First-principles data

We ran HSE06 on C on the O site paired with Ta on the Hf site (C_O–Ta_Hf) in baddeleyite-type hafnia (charge +2, spin 1/2, on the O site with 3 Hf at a mean 2.08 Å, about C1 symmetry, nucleus: Ta with 6 O at 1.98 to 2.19 Å and 1 C at 2.05 Å, part of the defect, 2.05 Å from the atom with the most spin) (remark: transition-metal guests' couplings missed their lab check; much of the isotropic part may be the PAW potential's error; the PAW potential made test molecules' isotropic parts too large; the orbital term is left out, and may be large; the isotropic part lacks core polarization; in a test radical the isotropic part was over 25% off the all-electron value) and found that its principal ¹⁸¹Ta hyperfine value (smallest in size) is -3.77 MHz, its principal ¹⁸¹Ta hyperfine value (middle in size) is 8.81 MHz and its principal ¹⁸¹Ta hyperfine value (largest in size) is -18.8 MHz.